| formula | symmetry | case | functional | remark | result |
|---|---|---|---|---|---|
| MnPtPaO6 | C2/c, no. 15 | at 300 K | DFT-r2SCAN | - | median heat-carrier MFP 27 nm; v_median of heat-carrying phonons 2.2 km s⁻¹; median heat-carrier lifetime 12 ps |
| LaBiOS2 | P4/nmm, no. 129 | - | r2SCAN+rVV10 | - | relative change in cell parameter a (%) for a relative volume change of 1% 0.21; % change in c per 1% change in cell volume 0.58 |
| V2Se9 | C2/c | - | r2SCAN+rVV10 | - | V root mean square displacement (1D RMSD) at 298 K 0.114 Å; Se root mean square displacement (1D RMSD) at 298 K 0.138 Å |
| BiFeIn2O6 | R3, no. 146 | at 600 K | r2SCAN+U | - | a-axis lattice thermal conductivity 2.4 W m⁻¹ K⁻¹; LTC along the b-axis 2.4 W m⁻¹ K⁻¹; κL along c 2.2 W m⁻¹ K⁻¹ |
| Na3BiO3 | I-43m, no. 217 | - | DFT-r2SCAN | without LO-TO splitting | top zone-centre optical mode 630 1/cm |
| CdBe4Te5 | I-4m2, no. 119 | at 600 K | r2SCAN+rVV10 | - | κ-weighted median phonon group velocity for transport along the least conductive direction 1.9 km s⁻¹; median lifetime of phonons carrying heat along the worst-conducting direction 69 ps |
| HoB2C2 | P4/mbm, no. 127 | - | DFT-HSE06 | - | intrinsic thermopower at 300 K with a scattering rate proportional to the density of states -3 μV/K; intrinsic thermopower at 600 K with a scattering rate proportional to the density of states -3 μV/K; intrinsic thermopower at 900 K with a scattering rate proportional to the density of states -1 μV/K |
| delta-GeS2 | I41/acd | at 300 K | r2SCAN+rVV10 | - | lattice contribution to the thermal conductivity along a within one grain of size 100 nm 1.3 W m⁻¹ K⁻¹; κL along b in a single 100 nm grain 1.3 W m⁻¹ K⁻¹; c-axis lattice thermal conductivity of a single 100 nm grain 1.6 W m⁻¹ K⁻¹ |